{"formula": "BrMoO4Sm", "sg": "C2/m", "xc": "HSE06 hybrid DFT", "remark": "4f levels left out", "theoretical energy band gap [eV]": 2.76}
{"formula": "Ga2LiRh", "sg": "Fm-3m", "xc": "r2SCAN+rVV10", "elongation of the crystal's equilibrium form": 1, "equilibrium morphology flatness": 1, "surface energy weighted by Wulff facet area fractions [J m⁻²]": 1.264, "ΔE_f (5 nm particle) [eV/atom]": -0.441, "equilibrium morphology sphericity": 0.96}
{"formula": "HfN4Y4", "sg": "I4/m", "xc": "r2SCAN meta-GGA", "elongation of the crystal's equilibrium form": 1, "equilibrium morphology flatness": 1.17, "percentage of total facet area from the dominant form in the equilibrium morphology [%]": 51, "surface energy weighted by Wulff facet area fractions [J m⁻²]": 1.26, "ΔE_f (5 nm particle) [eV/atom]": -1.513, "equilibrium morphology sphericity": 0.88}
{"formula": "MnNi6Zn", "sg": "Fm-3m", "xc": "r2SCAN meta-GGA", "surface energy weighted by Wulff facet area fractions [J m⁻²]": 2.137, "percentage of total facet area from the dominant form in the equilibrium morphology [%]": 57, "equilibrium morphology flatness": 1, "elongation of the crystal's equilibrium form": 1, "equilibrium morphology sphericity": 0.95, "ΔE_f (5 nm particle) [eV/atom]": 0.048}
{"formula": "Ca2SrZn", "sg": "P4mm", "xc": "r2SCAN meta-GGA", "average volume per atom [Å^3/atom]": 36.0}
{"formula": "Al15Cu16S8ScSe24", "sg": "P1", "xc": "B3LYP", "average volume per atom [Å^3/atom]": 22.2}
{"formula": "CsS4SiTm", "sg": "P212121", "xc": "r2SCAN meta-GGA", "remark": "4f moments left out", "net magnetic moment μ [μ_B/atom]": 0.00}
{"formula": "Ba4Hf3O10", "sg": "I4/mmm", "xc": "r2SCAN meta-GGA", "D_calc [g/cm^3]": 7.87, "E_hull (compound itself excluded from the hull) [meV atom⁻¹]": 0, "E_coh per atom [eV/atom]": 6.85}
{"formula": "AlRh5Ti2 (010) surface", "sg": "Pbam", "xc": "r2SCAN meta-GGA", "surface formation energy [J m⁻²]": 2.52}
{"formula": "NdNiGa4", "sg": "Cmcm", "xc": "r2SCAN meta-GGA", "B_0 [GPa]": 91}
{"formula": "alpha-Zn2V2O7", "sg": "C2/c", "case": "Cu on Zn's site", "xc": "the study of a defect (r2SCAN, against HSE06's band edges)", "ΔH_f of the defect at E_F = E_VBM + E_g/2 in its most favorable growth limit [eV]": 0.05}
{"formula": "corundum-type diindium trioxide (01-12) surface", "sg": "R-3c", "xc": "r2SCAN meta-GGA", "remark": "on (01−12), nearest to In and O", "r2SCAN H2* dissociation barrier [eV]": 0.31, "activation barrier E_a for dissociative adsorption of H2(g) calculated with the r2SCAN functional [eV]": 0.19, "energy of the H2 dissociation transition state with the r2SCAN functional [eV]": 0.19}
{"formula": "Nb3Al2C", "sg": "P4132", "case": "(310) surface", "xc": "r2SCAN meta-GGA", "work function φ [eV]": 4.13}
{"formula": "InMgSc3 (105) surface", "sg": "I4mm", "xc": "r2SCAN+rVV10", "surface formation energy [J m⁻²]": 1.30}
{"formula": "Ni3S8", "sg": "R-3", "xc": "r2SCAN meta-GGA", "remark": "the magnetic order is undecided", "maximum magnetic moment on an individual atom [μB]": 1.10, "magnetic polarization J [T]": 0.07, "spin polarization ratio at the Fermi energy (absolute value) [%]": 27, "E(lowest non-FM order) − E(FM) [meV per magnetic atom]": -25}
{"formula": "LaPt6B2", "sg": "P6/mmm", "xc": "r2SCAN meta-GGA", "rigidity modulus [GPa]": 49, "elastic modulus (E) [GPa]": 135}